First-principles data

TlInI2, sheet
functional: PBE
mixing energy relative to isostructural InI and TlI sheets: 0.786 meV per atom

TlIn2I3, sheet
functional: r2SCAN
remark: doubtful: it includes the strain energy of another functional's geometry
mixing energy relative to isostructural InI and TlI sheets: 0.874 meV per atom